Simulation summary

TeSe<sub>4</sub> [Cc]
functional: r2SCAN and r2SCAN+rVV10
highest polar longitudinal frequency: 281 cm-1

BaSr2CaTe4 [P2/m]
functional: r2SCAN and r2SCAN+rVV10
highest polar longitudinal frequency: 185 cm-1

MnBa<sub>2</sub>B<sub>6</sub>O<sub>12</sub> [R-3]
functional: r2SCAN+U and HSE06
highest polar longitudinal frequency: 1531 cm-1

cotunnite hafnia
functional: DFT (r2SCAN)
highest polar longitudinal frequency: 706 cm-1

Ca<sub>4</sub>Sb<sub>2</sub>Te [I-42d]
functional: r2SCAN and r2SCAN+rVV10
highest polar longitudinal frequency: 216 cm-1

Cu2MnSiS4 [Pmn21]
functional: r2SCAN and PBEsol+U
highest polar longitudinal frequency: 533 cm-1

BiYCaSe<sub>4</sub> [P2/m]
functional: r2SCAN and r2SCAN+rVV10
highest polar longitudinal frequency: 245 cm-1

InBiSr<sub>2</sub>S<sub>5</sub> [Cmc2<sub>1</sub>]
functional: r2SCAN and r2SCAN+rVV10
highest polar longitudinal frequency: 365 cm-1

K<sub>2</sub>Ga<sub>2</sub>O<sub>7</sub>B<sub>2</sub> [P321]
functional: DFT (r2SCAN)
highest polar longitudinal frequency: 1371 cm-1

Mg2PdO4 [Imma]
functional: DFT (r2SCAN)
highest polar longitudinal frequency: 717 cm-1

CrZnAgF<sub>6</sub> [P-31c]
functional: r2SCAN+U and HSE06
highest polar longitudinal frequency: 592 cm-1

HfCrAgS<sub>4</sub> [Imma]
functional: r2SCAN and HSE06
highest polar longitudinal frequency: 368 cm-1

Ga<sub>2</sub>Sr<sub>3</sub>P<sub>4</sub> [C2/c]
functional: DFT (r2SCAN)
highest polar longitudinal frequency: 358 cm-1

copper aluminum telluride [Pm]
functional: r2SCAN and r2SCAN+rVV10
highest polar longitudinal frequency: 356 cm-1

barium orthosilicate [P2<sub>1</sub>/m]
functional: DFT (r2SCAN)
highest polar longitudinal frequency: 955 cm-1

Ba2SrSeO6 [Fm-3m]
functional: DFT (r2SCAN)
highest polar longitudinal frequency: 689 cm-1

RhAsTe [P213]
functional: DFT (r2SCAN)
highest polar longitudinal frequency: 264 cm-1

Sr<sub>2</sub>P<sub>2</sub>Se<sub>6</sub> [P2<sub>1</sub>/c]
functional: r2SCAN and r2SCAN+rVV10
highest polar longitudinal frequency: 479 cm-1

In<sub>2</sub>ZnTeSe<sub>3</sub> [P1]
functional: r2SCAN and r2SCAN+rVV10
highest polar longitudinal frequency: 231 cm-1

gamma-cobalt metavanadate [P-1]
functional: r2SCAN+U and HSE06
highest polar longitudinal frequency: 1024 cm-1

niobium oxide diiodide [C2]
functional: r2SCAN and r2SCAN+rVV10
highest polar longitudinal frequency: 742 cm-1

CdCl2-type nickel(II) iodide [R-3m]
functional: r2SCAN+U+rVV10 and HSE06
highest polar longitudinal frequency: 189 cm-1

Ca3Ga2O6 [I4/mmm]
functional: DFT (r2SCAN)
highest polar longitudinal frequency: 768 cm-1

CaCl<sub>2</sub>·2H<sub>2</sub>O [Pbcn]
functional: r2SCAN and r2SCAN+rVV10
highest polar longitudinal frequency: 3660 cm-1